Calculations on NaAuF6 [No. 148] with r²SCAN yield a reaction energy for F2 evolution of 1.55 eV per molecule and a first-step weight loss due to F2 release of 11.4 %.
With r²SCAN, we obtain for Hf2NbN2 [I4/mmm] a ΔHf of -1.5 eV atom⁻¹.
Calculations on CoMn2Fe3O8 [No. 166] with r²SCAN yield an average volume per atom of 11 A^3/atom.
Calculations on Ba4FeCrO4(CO3)2 [No. 1] with r²SCAN+U+rVV10 yield an average volume per atom of 14 A^3/atom.